Relaxed structures from a DFT study of Mg on Hf's site next to a vacancy of O in HfO2 (Pca21); on the O site with 3 Hf at a mean 2.10 Å

They can include metastable forms, forms that only their symmetry keeps from distorting, and reference structures, such as a clean host or a free molecule. Many lattices were held, and may come from another functional. Learned potentials proposed many of the starting structures, and made any amorphous part.

A supercell with the defect (47 Hf, 1 Mg and 95 O atoms, charge +1, net moment 1 μB), relaxed in HSE06:
143
Lattice="-5.2461 -10.0602 5.0588 -5.2461 5.0301 -10.1176 5.2461 -5.0301 -10.1176" pbc="T T T"
Hf -0.177 -1.173 -17.714
O -1.396 -4.833 -16.418
O -1.417 0.16 -16.441
O -0.688 -2.177 -15.898
Hf -2.443 -6.196 -15.16
Hf 0.18 -3.855 -15.165
Hf -2.436 -1.196 -15.145
O -3.807 -5.198 -13.886
O -1.18 -4.847 -13.878
O -3.827 -0.186 -13.915
O -1.209 0.188 -13.915
O -4.636 -7.841 -13.404
O -1.876 -2.184 -13.37
O -1.92 -7.192 -13.337
O 0.777 -2.863 -13.342
O -4.511 -2.835 -13.341
Hf 2.532 -3.939 -12.819
Hf -2.822 -8.898 -12.663
Hf -0.128 -1.164 -12.658
Hf -0.183 -6.202 -12.602
Hf -5.372 -6.119 -12.597
Hf -2.789 -3.831 -12.624
Hf -2.787 1.157 -12.634
O -4.039 -10.245 -11.404
O -1.421 -9.84 -11.4
O 1.23 -4.865 -11.352
O 3.793 -4.859 -11.423
O -4.029 -0.183 -11.381
O -1.396 0.152 -11.389
O -4.043 -5.185 -11.349
O -1.461 -4.874 -11.339
O -3.35 -7.884 -10.88
O -0.585 -2.204 -10.854
O -5.953 -7.195 -10.83
O -0.69 -7.161 -10.794
O -3.294 -2.852 -10.816
O -5.942 -2.156 -10.821
O -3.344 2.178 -10.847
Hf -2.448 -11.227 -10.141
Hf -5.083 -8.881 -10.11
Hf 0.163 -8.895 -10.099
Hf -2.498 -6.247 -10.081
Hf 2.793 -6.195 -10.107
Hf -5.083 -3.833 -10.076
Hf -2.426 -1.168 -10.105
Hf -5.069 1.173 -10.11
Hf -0.02 -3.92 -10
O -3.837 -10.253 -8.883
O -1.22 -9.911 -8.877
O 1.329 -5.282 -8.851
O 3.965 -4.793 -8.864
O -3.809 -0.191 -8.857
O -1.191 0.174 -8.863
O -3.851 -5.218 -8.833
O -1.275 -4.896 -8.793
O -6.462 -4.842 -8.837
O -6.449 0.192 -8.837
O -1.919 -12.253 -8.361
O 0.818 -2.84 -8.418
O -1.834 -2.238 -8.361
O -4.529 -7.886 -8.327
O 0.703 -7.921 -8.284
O -7.165 -7.214 -8.31
O -1.918 -7.243 -8.3
O 3.321 -7.19 -8.32
O -4.524 -2.84 -8.296
O -7.16 -2.169 -8.304
O -4.539 2.172 -8.302
Hf -2.79 -8.938 -7.561
Hf 2.451 -8.901 -7.573
Hf -5.43 -6.224 -7.568
Hf 2.388 -3.98 -7.553
Hf -8.059 -3.85 -7.578
Hf -2.819 -3.865 -7.559
Hf -5.425 -1.168 -7.571
Hf -0.115 -1.152 -7.619
Hf -2.784 1.174 -7.581
Hf -0.228 -11.237 -7.536
Hf -0.206 -6.278 -7.538
O -4.011 -10.263 -6.354
O -1.301 -9.762 -6.354
O -1.386 0.174 -6.354
O 1.24 -10.283 -6.304
O -9.31 -5.197 -6.329
O -4.054 -5.217 -6.311
O 1.2 -5.228 -6.32
O -1.427 -4.85 -6.303
O -6.681 -4.848 -6.315
O -4.026 -0.191 -6.324
O -0.932 -12.307 -5.848
O -3.319 -7.89 -5.781
O 1.923 -7.891 -5.779
O -5.965 -7.223 -5.773
O -3.345 -2.861 -5.783
O 1.905 -2.853 -5.83
O -8.627 -2.834 -5.764
O -5.976 -2.181 -5.783
O -0.698 -2.196 -5.825
O -3.313 2.145 -5.764
O -0.689 -7.17 -5.716
Hf 0.118 -13.867 -5.097
Hf -5.028 -8.915 -5.059
Hf -7.709 -6.206 -5.052
Hf -2.421 -1.206 -5.103
Mg -2.318 -10.957 -5.007
Hf 0.182 -8.895 -5.049
Hf -2.46 -6.207 -5.029
Hf -5.095 -3.858 -5.047
Hf 0.161 -3.863 -5.043
O -3.811 -10.237 -3.776
O -9.128 -5.2 -3.809
O -3.847 -5.198 -3.789
O -6.483 -4.838 -3.798
O -1.217 -4.832 -3.78
O -3.815 -0.237 -3.806
O -1.201 0.17 -3.836
O -1.162 -9.836 -3.734
O -1.886 -12.289 -3.254
O -4.532 -7.872 -3.259
O 0.718 -2.859 -3.262
O -1.902 -2.175 -3.278
O -7.176 -7.187 -3.242
O -1.919 -7.182 -3.226
O -4.56 -2.841 -3.249
Hf -2.789 -8.89 -2.534
Hf -5.419 -6.199 -2.533
Hf -0.177 -6.201 -2.516
Hf -2.807 -3.842 -2.53
Hf -0.156 -1.193 -2.524
O -4.022 -10.243 -1.257
O -4.039 -5.188 -1.26
O -1.42 -9.874 -1.24
O -1.42 -4.816 -1.249
O -3.382 -2.765 -0.776
O -3.327 -7.875 -0.715
O -5.951 -7.193 -0.748
O -0.715 -2.162 -0.709
Hf -2.449 -11.243 0.018
Hf -5.044 -8.859 -0.009
Hf -2.451 -6.193 0.014
O -3.838 -10.245 1.267
O -3.828 -5.203 1.261
O -4.549 -7.884 1.815
